When MgAg6Zn (P-6m2) is calculated with DFT-r2SCAN, the n(Ag 4d) per atom summed over filled states is 9.9, the Ag 4d-band center vs. EF (occupied states) is -5.05 eV, the n(Zn 3d) per atom summed over filled states is 10 and the Zn 3d-band center vs. EF (occupied states) is -7.60 eV.
When Cs2Fe(CO3)2 (C2/m) is calculated with r2SCAN+U, the n(O 2p) per atom summed over filled states is 4.9 and the centre of gravity of the occupied O 2p states with respect to the top of the valence band is -4.14 eV.
When ZrTaTe4 (P-3m1) is calculated with r2SCAN+rVV10, the n(Zr 4d) per atom summed over filled states is 3.0, the Zr 4d-band center vs. EF (occupied states) is -2.82 eV, the n(Ta 5d) per atom summed over filled states is 4.0, the Ta 5d-band center vs. EF (occupied states) is -2.87 eV, the n(Te 5s) per atom summed over filled states is 1.8 and the Te 5s-band center vs. EF (occupied states) is -11.45 eV.
We ran DFT-r2SCAN on Ca3Pt2As3 (Cmcm) and found that its n(Pt 5d) per atom summed over filled states is 9.2, its Pt 5d-band center vs. EF (occupied states) is -3.30 eV, its n(As 4s) per atom summed over filled states is 1.7, its As 4s-band center vs. EF (occupied states) is -11.29 eV, its n(As 4p) per atom summed over filled states is 4.2 and its As 4p-band center vs. EF (occupied states) is -3.27 eV.
When C7H19Cl2CuN3 (P-1) is calculated with r2SCAN+rVV10, the n(N 2p) per atom summed over filled states is 3.8, the centre of gravity of the occupied N 2p states with respect to the top of the valence band is -5.79 eV, the n(H 1s) per atom summed over filled states is 0.6, the centre of gravity of the occupied H 1s states with respect to the top of the valence band is -5.82 eV, the n(Cu 3d) per atom summed over filled states is 9.4 and the centre of gravity of the occupied Cu 3d states with respect to the top of the valence band is -2.12 eV.
When CuHPO3·2H2O (P21/c) is calculated with r2SCAN+rVV10, the n(Cu 3d) per atom summed over filled states is 9.2, the centre of gravity of the occupied Cu 3d states with respect to the top of the valence band is -1.88 eV, the n(H 1s) per atom summed over filled states is 0.5, the centre of gravity of the occupied H 1s states with respect to the top of the valence band is -6.52 eV, the n(P 3p) per atom summed over filled states is 1.5 and the centre of gravity of the occupied P 3p states with respect to the top of the valence band is -6.11 eV.
We ran DFT-r2SCAN on Hf2GeSb3 (P-4m2) and found that its n(Hf 5d) per atom summed over filled states is 3.2, its Hf 5d-band center vs. EF (occupied states) is -2.60 eV, its n(Ge 4s) per atom summed over filled states is 1.5, its Ge 4s-band center vs. EF (occupied states) is -8.71 eV, its n(Ge 4p) per atom summed over filled states is 2.8 and its Ge 4p-band center vs. EF (occupied states) is -3.75 eV.
We ran DFT-r2SCAN on Sr2TaNb4O9 (P4/mmm) and found that its n(Ta 5d) per atom summed over filled states is 2.6, its Ta 5d-band center vs. EF (occupied states) is -6.68 eV, its n(Nb 4d) per atom summed over filled states is 3.5, its Nb 4d-band center vs. EF (occupied states) is -3.80 eV, its n(O 2p) per atom summed over filled states is 5.0 and its O 2p-band center vs. EF (occupied states) is -6.25 eV.
We ran DFT-r2SCAN on Sr4GaGe3 (Pmm2) and found that its n(Ge 4p) per atom summed over filled states is 3.6 and its Ge 4p-band center vs. EF (occupied states) is -2.06 eV.
When Sc3SBr7 (P3m1) is calculated with r2SCAN+rVV10, the n(Sc 3d) per atom summed over filled states is 1.6, the n(S 3p) per atom summed over filled states is 4.7, the centre of gravity of the occupied S 3p states with respect to the top of the valence band is -1.25 eV, the n(Br 4p) per atom summed over filled states is 5.4 and the centre of gravity of the occupied Br 4p states with respect to the top of the valence band is -1.74 eV.
We ran DFT-r2SCAN on Mn2ZnN (C2/m) and found that its n(Mn 3d) per atom summed over filled states is 5.5, its Mn 3d-band center vs. EF (occupied states) is -3.46 eV, its n(Zn 3d) per atom summed over filled states is 10, its Zn 3d-band center vs. EF (occupied states) is -7.81 eV, its n(N 2p) per atom summed over filled states is 4.4 and its N 2p-band center vs. EF (occupied states) is -5.73 eV.
When Ca2NiRhGe4 (Amm2) is calculated with DFT-r2SCAN, the n(Ni 3d) per atom summed over filled states is 8.9, the Ni 3d-band center vs. EF (occupied states) is -2.19 eV, the n(Rh 4d) per atom summed over filled states is 8.5, the Rh 4d-band center vs. EF (occupied states) is -2.93 eV, the n(Ge 4s) per atom summed over filled states is 1.6 and the Ge 4s-band center vs. EF (occupied states) is -8.67 eV.
We ran DFT-r2SCAN on YCoCuGe2 (I-4m2) and found that its n(Ge 4s) per atom summed over filled states is 1.4, its Ge 4s-band center vs. EF (occupied states) is -9.50 eV, its n(Ge 4p) per atom summed over filled states is 3.2 and its Ge 4p-band center vs. EF (occupied states) is -3.66 eV.
We ran DFT-r2SCAN on Fe3Ni2Pd3 (Pmmm) and found that its n(Fe 3d) per atom summed over filled states is 6.5, its Fe 3d-band center vs. EF (occupied states) is -3.38 eV, its n(Ni 3d) per atom summed over filled states is 8.8, its Ni 3d-band center vs. EF (occupied states) is -2.01 eV, its n(Pd 4d) per atom summed over filled states is 9.3 and its Pd 4d-band center vs. EF (occupied states) is -3.61 eV.
We ran r2SCAN+rVV10 on PuTe (Fm-3m) and found that its n(Pu 6d) per atom summed over filled states is 2.2, its n(Pu 5f) per atom summed over filled states is 5.6, its Pu 5f-band center vs. EF (occupied states) is -0.85 eV, its n(Te 5s) per atom summed over filled states is 1.5, its Te 5s-band center vs. EF (occupied states) is -12.04 eV and its n(Te 5p) per atom summed over filled states is 4.1.
When elpasolite Rb2KYF6 (Fm-3m) is calculated with DFT-r2SCAN, the n(Rb 4p) per atom summed over filled states is 6.0, the centre of gravity of the occupied Rb 4p states with respect to the top of the valence band is -7.41 eV, the n(K 3p) per atom summed over filled states is 6.0, the centre of gravity of the occupied K 3p states with respect to the top of the valence band is -8.44 eV, the n(Y 4d) per atom summed over filled states is 1.1 and the centre of gravity of the occupied Y 4d states with respect to the top of the valence band is -1.19 eV.